| crystal | system | functional | Sn-F distance at the transition state (a bond that the reaction forms) [Å] | O-H distance at the transition state (a bond that the reaction forms) [Å] | fluorine–hydrogen separation in the transition state for the bond that breaks [angstrom] | ν_imag(TS) (lower bound) [cm-1] |
|---|---|---|---|---|---|---|
| α-cristobalite SiO2(101) slab terminated by 4.9 single Si–OH groups per nm² of surface | etch step (*O)2SnF2 + HF(g) → (*O)SnF3···*OH (HF adding across the Sn-O back bond; once the site has reacted with 1 HF; Sn in place of the reacting Si atom; the site also has a dative bond to *OH), periodic slab with a lateral area of 1.63 nm² | r²SCAN+rVV10 | 2.16 | 1.26 | 1.12 | 416 |